DFT results

| formula | space group | theory | remark | energy of mixing from ZrInC2 and HfInC2 in the P2/m structure [meV/atom] |
|---|---|---|---|---|
| Hf₂ZrIn₃C₆ (hafnium zirconium indium carbide) | P2/m | rev-vdW-DF2 | doubtful: it includes the strain energy of another functional's geometry | -1.958 |